Computed values

Formula, System, Theory, Result
gaseous InMe2Ph⁻, "doublet, anion of: dimethyl(phenyl)indium", ωB97X-D3(BJ), In(center)–C(ligand) distance 2.223 Å; smallest ∠(C–In–C) 106 degrees; largest ∠C–In–C 112 degrees
gaseous InMe(OH)⁻, "singlet, anion of: hydroxo(methyl)indium", ωB97X-D3(BJ), r(In-C) 2.300 Å; r(In-O) 2.124 Å; bond angle ∠(C–In–O) 92 degrees
gaseous InMe(SiH3)⁻, "singlet, anion of: methyl(silyl)indium", ωB97X-D3(BJ), r(In-C) 2.278 Å; r(In-Si) 2.731 Å; bond angle ∠(C–In–Si) 88 degrees
gaseous InMeF2, name: difluoro(methyl)indium, ωB97X-D3(BJ), r(In-C) 2.109 Å; In(center)–F(ligand) distance 1.945 Å; bond angle ∠(C–In–F) 127 degrees; ∠F–In–F 107 degrees
gaseous InMeF⁻, "singlet, anion of: fluoro(methyl)indium", ωB97X-D3(BJ), r(In-C) 2.278 Å; r(In-F) 2.096 Å; bond angle ∠(C–In–F) 93 degrees
gaseous [InMe2(NEtMe)]2, -, PBE0-D3(BJ), "In-C bond distance, center to ligand 2.162 Å; In-N bond distance, center to ligand 2.245 Å; partial charge on the central In from IAO population analysis 0.93 e; net Bader charge on the In center 1.38 e; M–M distance, where M is the central atom 3.260 Å"
gaseous In(tBu)2⁻, "singlet, anion of: bis(tert-butyl)indium", ωB97X-D3(BJ), In(center)–C(ligand) distance 2.352 Å; ∠C–In–C 102 degrees
gaseous InMe2(NCO)⁻, "doublet, anion of: (isocyanato)dimethylindium", ωB97X-D3(BJ), In(center)–C(ligand) distance 2.209 Å; r(In-N) 2.197 Å; ∠C–In–C 114 degrees; bond angle ∠(C–In–N) 102 degrees
gaseous InMe, -, PBE0-D3(BJ), "In-C bond distance, center to ligand 2.235 Å; partial charge on the central In from IAO population analysis 0.41 e; net Bader charge on the In center 0.51 e"
gaseous InMe2(NCO), name: (isocyanato)dimethylindium, ωB97X-D3(BJ), In(center)–C(ligand) distance 2.123 Å; r(In-N) 2.070 Å; ∠C–In–C 140 degrees; minimum C-In-N angle 109 degrees; maximum C–In–N valence angle 111 degrees
gaseous InMe(NEt2)⁻, "singlet, anion of: (diethylamido)(methyl)indium", ωB97X-D3(BJ), In(center)–C(ligand) distance 2.287 Å; r(In-N) 2.162 Å; bond angle ∠(C–In–N) 95 degrees
the gas-phase insertion In(CH3)3 + SiF2 → In(SiF2CH3)(CH3)2, -, ωB97X-D3(BJ), In–C distance in the product (broken bond) 3.82 Å; MBO(In···C) for the cleaved bond in the product 0.00; d(In–Si) of the new bond in the product 2.56 Å; Mayer's bond order for the new indium-silicon bond in the reaction product 0.90; d(Si–C) of the new bond in the product 1.86 Å; Mayer's bond order for the new silicon-carbon bond in the reaction product 1.12